Simulation summary

1. Al2 Pt2 Rh1 (P-3m1): PBEsol elastic constant C33 318.9 GPa, elastic constant C44 73.62 GPa, Poisson's ratio (Hill average) 0.317, longitudinal speed of sound in a polycrystal 4.927 km/s, transverse speed of sound in a polycrystal 2.551 km/s, elastic Debye temperature 345.4 K
2. Cd2 Pb1 Se4 Zn1 (I-42m): rSCAN (remark: doubtful: it includes the strain energy of another functional's geometry) formation energy -0.66 eV/atom
3. Ga2 Pd1 S4 (C2/m): rVV10 (remark: without LO-TO splitting) highest zone-center phonon frequency 373 cm-1
4. B4 Ni1 W3 (Cm): HSE06 volume 9.9 Å³/atom
5. Au2HgSiS3Te (Cm): MACE-MPA-0 (machine-learned potential) bulk modulus 14 GPa
6. Au1 Mg1 Ta2 (P4/mmm): HSE06 density of states within about 0.2 eV of the Fermi level 0.521 states/eV per atom, mean Fermi velocity 6.188 10⁵ m/s, shear modulus (Hill average) 58.16 GPa, Young's modulus (Hill average) 153.3 GPa, elastic constant C11 266.8 GPa, elastic constant C12 68.54 GPa
7. Mg1 Pd1 Si2 Y1 (F222): HSE06 volume 17.8 Å³/atom
8. PtLiAgSb (F-43m), on the lattice of PtPdAgSb: SevenNet-0 (machine-learned potential) lowest optical phonon at the zone centre (negative if imaginary) 91.73 cm⁻¹
9. Pd1 Si2 (I4/mcm): SevenNet-0 (machine-learned potential) (remark: without LO-TO splitting) highest zone-center phonon frequency 404 cm-1
10. Au2 Ga1 Y3 (P4/mmm), ε = +1.5% along [100], all other strain components zero: HSE06 density of states within about 0.2 eV of the Fermi level 0.445 states/eV per atom, energy relative to the unstrained cell 1.987 meV/atom, uniaxial stress, positive in tension 1.786 GPa
11. As4 Hg1 Sc4 Se1 (R3m), ε_[11-20] = -1.5%, uniaxial: r2SCAN volume 28.4 Å³/atom
12. Cd3 Hg1 Se3 Te1 (P3m1): r2SCAN formation energy -0.59 eV/atom
13. Au1 Li1 Mg1 Se2 (Pccm): DD-RSH-CAM computed band gap 3.47 eV
14. Au2 Ba1 Se1 Si1 Te3 (P1): HSE06 (remark: without LO-TO splitting) highest zone-center phonon frequency 398 cm-1
15. Rb4Au4Se3S (Imm2): PET-OMAD-S (machine-learned potential) formation energy -0.68 eV/atom
16. chalcopyrite AgTlSe2 (I-42d): PBEsol formation energy -0.15 eV/atom
17. Mg2 P2 Sr1 (P-3m1): N12-SX computed smallest direct gap 2.977 eV
18. Al1 Nb2 Ti1 (P42/mmc): optB88-vdW (remark: doubtful: it includes the strain energy of another functional's geometry) formation energy -0.19 eV/atom
19. ordered InSe0.75S0.25 (Pm): MS-B86bl mean electron effective mass 0.13 m_e
20. Cl5 O1 Rb2 W1 (I4mm): HSE06 (remark: without LO-TO splitting) highest zone-center phonon frequency 1003 cm-1
21. Rh2CuAl3 (P4/mmm): HSE06 density of states within about 0.2 eV of the Fermi level 0.171 states/eV per atom
22. Bi2 K2 Pb1 Sn1 (P3m1): r2SCAN volume 39.4 Å³/atom
23. Ba2HfZrO6 (P4/mmm): DD-RSH-CAM computed smallest direct gap 5.985 eV
24. Al1 C1 La1 Ti2 (P4/mmm): r2SCAN lattice constant a 4.341 Å, lattice constant c 5.042 Å, density 4.783 g/cm³, mean distance to the nearest neighbour 2.420 Å